First-principles data

## amorphous indium gallium zinc oxide with an atomic ratio of In:Ga:Zn = 4:1:1, O atom (bonded to 3 In and 1 Zn; 2.87 Å from the defect) at an O vacancy holding one H (charge +1; as H on metal; the missing O was bonded to 4 In; nearest metals In at 2.1 Å, In at 2.2 Å, In at 2.3 Å, In at 2.8 Å and In at 3.8 Å)
HSE06 on r2SCAN geometries results
remark: such values missed their lab check; a learned potential made the glass
quadrupole coupling C_Q of ¹⁷O: 2.99 MHz

## bare Ru(0001), C atom (bonded to H, 2 C and Co; C-C 1.46 Å, C-Co 2.11 Å) of intact adsorbed CoCp2, coverage 0.99 per nm²
r2SCAN on r2SCAN+rVV10 geometries results
remark: may be in another magnetic state
Bader charge of C (ground state): -0.21 e
Bader charge of C (with the core hole, counting its charge): -1.21 e
adsorbate's gain of Bader electrons with the core hole (which overstates the charge transfer): 0.95

## amorphous indium-gallium oxide (1:5 In:Ga), O atom (neighbours Ga at 1.89 Å (which has 4 O), Ga at 1.90 Å (4 O), Ga at 2.02 Å (4 O); 1.98 Å from the defect) at an O vacancy (charge 0; the missing O was bonded to 3 Ga; nearest metals Ga at 1.5 Å, Ga at 1.7 Å, Ga at 1.9 Å, Ga at 3.6 Å and Ga at 3.6 Å), 1 eV broadening, energy scale calibrated to ZnO's measured peak
LAK with a full core hole on r2SCAN geometries results
remark: such values missed their lab check; a learned potential made the glass
peak energy of the O K-edge absorption (5th of 5 peaks): 541.7 eV

## cubic Al1 Os1 (Pm-3m), vacancy-assisted Si migration, starting from Si on Os's site and a vacancy of Os, whose lowest pair has Si moved to Al's site
RPBE on r2SCAN geometries results
remark: the same calculation in r2SCAN missed its lab check; an upper bound
activation energy of diffusion at a fixed vacancy concentration: 1.44 eV

## SiH₂I₂(ad) → SiH₂I(ad) + I(ad) on Co/Si-terminated CoSi(100) precovered with PF₃ at 4.3 × 10¹⁴ cm⁻², 1.17 nm² cell
r2SCAN+rVV10//rev-vdW-DF2 results
remark: not checked against measurements; the slab's lower magnetic state isn't used
reaction energy (each species adsorbed separately): -0.84 eV

## hexagonal Si (silicon) (P6₃/mmc), mode I cleavage on (10-10), hexagonal-diamond structure, cut between atomic planes 2.21 Å apart
DFT (r2SCAN) results
remark: on a k-mesh that may miss the band edges
calculated band gap (at a rigid opening of 1.4 Å): 0.00 eV
calculated band gap (at a rigid opening of 1.9 Å): 0.00 eV
calculated band gap (at a rigid opening of 2.6 Å): 0.00 eV
calculated band gap (at a rigid opening of 3.6 Å): 0.00 eV

## bare RuO₂(110) surface, ordered monolayer of the amine C8H19N (R-NH2 → RNH2*, R = octyl), 2.55 molecules per nm², 1 per cell
BEEF-vdW on rev-vdW-DF2 geometries results
remark: not checked against measurements; r2SCAN+rVV10's magnetism here may be an artefact; without spin, though the layer may be magnetic
reaction energy per molecule (from the uncoated surface and the gas, negative if favourable): -2.12 eV

## clean W(110), surface W atom (bonded to 10 W, and to C and W of the adsorbate; level with the adsorbate-free surface's top heavy atom) beside the adsorbed product of the step W(CO)5* → W(CO)4* + CO* (earlier: W(CO)6 dissociates at its bond to CO), coverage 0.88 per nm²
PBEsol ΔSCF on r2SCAN+rVV10 geometries results
remark: its lab check passed, but had no case like this; the product may have lower forms
core-level W 4f7/2 binding energy (from the Fermi level, calibrated to one measured line): 31.05 eV
core-level W 4f7/2 binding-energy shift (relative to the substrate's own line): -0.35 eV

## AlAs (F-43m), under a constant hydrostatic tension of 2 GPa, in tension along [111], other stresses relaxed, stress and strain counted from the hydrostatic state
DFT-PBEsol results
true tensile stress (at 15% tensile strain): 12.1 GPa
true tensile stress (at 16.2% tensile strain): 12.2 GPa
true tensile stress (at 17.5% tensile strain): 12.1 GPa
true tensile stress (at 20% tensile strain): 11.2 GPa

## non-crystalline InGaZnO₄ carrying 6.9 OH per nm² of surface, surface Zn atom (bonded to 4 O; 2.6 Å below the adsorbate-free surface's top heavy atom) beside the adsorbed product of the step O-H* + O-AlCl2* → (O)2AlCl* + HCl (earlier: AlCl3 monomer binds at O-H and loses Cl as HCl), coverage 0.86 per nm²
r2SCAN+rVV10 results
remark: one small patch, and a learned potential made the glass; the surface is metastable, as it has a lower form; the product may have lower forms
shortest bond length Zn-O: 1.92 Å
longest bond length Zn-O: 1.99 Å

## aqueous cleavage of the B-O bond of [BF3-OSiH3]⁻ (a cluster model of borosilicate glass) by acid hydrolysis with H3O⁺, 3 further explicit waters, etchant at 1 mol/L, direct path with no adduct
LC-ωPBE-D3(BJ)/SMD//B3LYP-D4 results
remark: this method missed its lab check
Gibbs energy barrier at 25 °C (largest rise from the reactants or any minimum reached first): 117.5 kJ/mol
log10 of the Eyring rate per bond in s⁻¹ (25 °C, 1 mol/L of etchant): -7.8

## wurtzite-type ZnO with cadmium substituted on 8.33% of the cation sites, (0001) film at -2% biaxial strain, one quasi-random Zn44Cd4O48 cell
r2SCAN+rVV10 results
mean Born effective charge of Zn (perpendicular to c): 2.07 e
mean Born effective charge of Zn (along c): 2.18 e
mean Born effective charge of Cd (perpendicular to c): 2.18 e
mean Born effective charge of Cd (along c): 2.28 e
mean Born effective charge of O (perpendicular to c): -2.08 e
mean Born effective charge of O (along c): -2.19 e

## bixbyite indium sesquioxide (Ia-3), Ge-Zn pair (GeIn–ZnIn), in its lowest form at each charge
hybrid DFT (HSE06) results
remark: not checked against measurements
relaxation volume (charge 0): -14.0 Å³
slope of the formation energy with tensile biaxial strain in the (001) plane (charge 0, minimum over orientations): 134 meV/%
slope of the formation energy with tensile biaxial strain in the (001) plane (charge 0, maximum over orientations): 164 meV/%
slope of the formation energy with tensile strain under uniaxial stress along [110] (charge 0, minimum over orientations): 27 meV/%
slope of the formation energy with tensile strain under uniaxial stress along [110] (charge 0, maximum over orientations): 84 meV/%

## unsupported 6-cation-layer (101) slab cleaved from ferroelectric o-HfO₂ (Pca21), polar axis c, 1×2 cell, with 1 × (O²⁻ added on the positive face and O²⁻ taken off on the negative face) per 73 Å² cell
PBEsol on r2SCAN+rVV10 geometries results
remark: not checked against measurements; the bare film is only metastable
energy change from the bare film (per pair of charges put on the faces, negative if favorable): -1.797 eV

## h-boron nitride (P6₃/mmc), N-vacancy pair (NB–VB), at the measured lattice, charge +1, spin 1, about C2v symmetry, nucleus: N with 3 B at 1.42 to 1.44 Å, 2.91 Å from the atom with the most spin, mean of 2 alike
hybrid DFT (HSE06) results
principal ¹⁴N hyperfine value (smallest in size): -0.13 MHz
principal ¹⁴N hyperfine value (middle in size): -0.37 MHz
principal ¹⁴N hyperfine value (largest in size): 1.81 MHz
core-polarization part of the isotropic ¹⁴N hyperfine coupling: -0.73 MHz

## beta-Ga2O3 (C2/m), interstitial Zn, charge +2, no free-carrier scattering, 1e20 defects/cm³, axes b < c < a
PBEsol (partly with r2SCAN force constants) + T-matrix and Boltzmann transport results
remark: the same calculation in r2SCAN missed its lab check on dopants that give free carriers; the defect's scattering is probably a little low
lattice thermal conductivity at 300 K (along a): 9.47 W/(m K)
lattice thermal conductivity at 300 K (along b): 14.7 W/(m K)
lattice thermal conductivity at 300 K (perpendicular to a and b): 12.6 W/(m K)

## m-HfO₂ (space group P21/c) with La substituting 12.5% of the cations, 3.12% of the O sites vacant for charge compensation and the dopants clustered on adjacent sites, stress-free, Hf28La4O62 cell
HSE06 on r2SCAN+rVV10 geometries results
remark: not checked against measurements; the polar phase is strongly distorted
energy relative to the polar Pca21 phase: -25.5 meV per formula unit

## 4H-silicon carbide, Si-N pair (Si_C–Nᵢ), in its lowest form at each charge
hybrid DFT (HSE06) results
remark: the pair may not be bound; its two charges lie on unlike sites or axes; not checked against measurements
transition level above the valence band top at a hydrostatic volume change of -1.5% (+1/-1): 2.413 eV
transition level above the valence band top at a hydrostatic volume change of +1.5% (+1/-1): 2.239 eV
transition level above the valence band top at -2% biaxial strain in the (001) plane (+1/-1): 2.599 eV
transition level above the valence band top at +2% biaxial strain in the (001) plane (+1/-1): 1.892 eV
transition level above the valence band top at -1% strain under uniaxial stress along [100] in the most favourable orientation (+1/-1): 2.395 eV
transition level above the valence band top at +1% strain under uniaxial stress along [100] in the most favourable orientation (+1/-1): 2.234 eV

## m-HfO₂(001) on a-SiO₂, O atom (bonded to 4 Hf at 2.11 to 2.36 Å; 2.3 Å from the defect's centre; 5.2 Å into the monoclinic HfO2 from the interface) at an O vacancy (charge +1; spin moment 1 μB; 5.9 Å into the monoclinic HfO2 from the interface) in a stack
PBEsol ΔSCF on HSE06 geometries results
remark: atoms' shifts narrowly missed their lab check; one small model of the interface
initial-state part of the O 1s shift (relative to the mean line inside the monoclinic HfO2 without the defect): 0.83 eV
final-state (screening) part of the O 1s shift (relative to the mean line inside the monoclinic HfO2 without the defect): -0.09 eV

## CH₃CH₂CH₂C adsorbed on Al/Cu-terminated η2-CuAl(001) (axes b < c < a)
rev-vdW-DF2 results
remark: this method missed its lab check
formation energy (against CH4(g) and H2(g)): 3.23 eV

## bare Ir(111), O atom (bonded to C and Ir, and to Ir of the surface; one of 3 alike) of intact adsorbed Ir(acac)3, coverage 0.63 per nm²
r2SCAN+rVV10 results
bond length O-C: 1.43 Å
bond length O-Ir: 2.05 Å
bond length O-Ir (to the surface): 2.07 Å
height above the adsorbate-free surface's top heavy atom: 2.0 Å

## isolated Hf adatom on Cu(111) at an A step (square microfacet)
DFT-PBEsol results
remark: the same calculation in r2SCAN+rVV10 missed its lab check on barriers; the adatom is metastable, as it's lower once it enters or rearranges the surface
hopping barrier on the upper terrace: 0.062 eV
hopping barrier along the step's foot: 0.261 eV
barrier for descending the step by a hop, from its upper edge: 1.098 eV
Ehrlich-Schwoebel barrier by a hop (descent saddle less terrace saddle): 1.163 eV
barrier for descending the step by exchange, from its upper edge: 0.020 eV
Ehrlich-Schwoebel barrier by exchange (descent saddle less terrace saddle): 0.085 eV

## H₃O⁺-promoted hydrolysis of the Si–N bond of the Si3N4 model cluster Si(NHSiH₃)₂(NH₂)-NHSiH₃ in water, 3 further explicit waters, etchant at 1 mol/L, an alternative to the lowest path found, associative path
r2SCAN-D4/SMD//B3LYP-D4 results
remark: this method missed its lab check; rough, as a constrained structure stands in for a saddle; ωB97M-V's Si-N barriers are far below those from measured etch rates
Gibbs energy barrier at 25 °C (largest rise from the reactants or any minimum reached first): 34.6 kJ/mol

## SiH₂CH₃ adsorbed on the Cl-precovered (8.0 nm⁻²), Si-terminated (112) surface of tetragonal WSi₂, 1.24 nm² cell
optB88-vdW//rev-vdW-DF2 results
remark: the same calculation in rev-vdW-DF2 missed its lab check on clean surfaces; the surface itself rearranges; the layer rearranges into a higher form than its reference, and a lower one may exist; an adsorbed state may be short-lived; the layer has a lower arrangement that the search missed; may include a further rebuilding of the surface
change in adsorption energy from the clean surface (positive if weaker): 0.66 eV